Simulation summary

| crystal | method | interface energy [J/m^2] |
|---|---|---|
| Eu in contact with Ga2AsP(110) | r2SCAN | -2.34 |
| VH2 on α-Ga2O3(11-20) | r2SCAN | -1.70 |
| YRh in contact with Si(110) | r2SCAN | 0.16 |
| ScAl3 in contact with ZnO(0001) | r2SCAN | -5.57 |
| Er3Si5 in contact with Si(110), with segregated Se | r2SCAN | 0.04 |
| VSi2 on AlN(000-1) | r2SCAN | 2.61 |
| CaGe in contact with AlGaAs2(001) | r2SCAN | -0.32 |
| Cd on Ga2AsSb(110) | r2SCAN | 0.47 |
| YIr2 in contact with N-terminated diamond(110) | r2SCAN | 6.06 |
| Nb in contact with GaAs(001) | r2SCAN | 0.26 |
| PdZn in contact with AlN(0001) | r2SCAN | 2.07 |
| TiN in contact with CdZnTe2(001) | r2SCAN | 1.30 |
| Sn on AlGaN2(10-10) | r2SCAN | 1.50 |
| NiZn in contact with 4H-SiC(000-1) | r2SCAN | 1.32 |
| NiB on ZnO(000-1) | r2SCAN | 1.26 |
| V3Sn in contact with Ge(001) | r2SCAN | 0.46 |
| PdGe on InAlP2(001) | r2SCAN | 0.70 |
| PtBi on α-Ga2O3(0001) | r2SCAN | 1.28 |
| ScB2 on GaAs(001) | r2SCAN | 0.70 |
| CuSe2 on 4H-SiC(0001) | r2SCAN | 1.17 |
| Zr2Cu in contact with AlGaN2(10-10) | r2SCAN | -1.78 |
| NbPtSi in contact with AlN(0001) | r2SCAN | 2.49 |
| Cr3Si in contact with BAs(110) | r2SCAN | 2.14 |
| Cd on Ga2AsP(110) | r2SCAN | 0.72 |
| Ag3Sb in contact with AlGaN2(10-10) | r2SCAN | 1.68 |
| TaMoN in contact with SiGe(110) | r2SCAN | 0.44 |
| NbGa3 in contact with InAs(001) | r2SCAN | 1.38 |
| TaSi2 in contact with Si(001), with segregated Ba | r2SCAN | 1.44 |
| NbGa3 in contact with F-terminated diamond(001) | r2SCAN | -2.92 |
| GdSi in contact with Si(110) | r2SCAN | 0.93 |
| CoSn2 in contact with β-Ga2O3(001) | r2SCAN | -0.04 |
| Ti3Pt in contact with AlGaN2(10-10) | r2SCAN | -0.36 |